Calculated properties

crystal, space group, case, method, magnetic-ion contribution to the states at the poorer edge of that gap [%]
BrCl₅Mo₂O₂, "Cm, #8", "double counting: following, bands: pbesol, kelvin: 600", PBEsol+DMFT at 600 K, 48